First-principles data

Task: estimate the PBEsol+D3 result for Sr2Ca2Mg2P2BiSb (No. 8) (remark: doubtful: it includes the strain energy of another functional's geometry).
Answer: enthalpy of mixing ΔH_mix from the Cmc21 end members SrCaMgPSb and SrCaMgPBi 0.968 meV/atom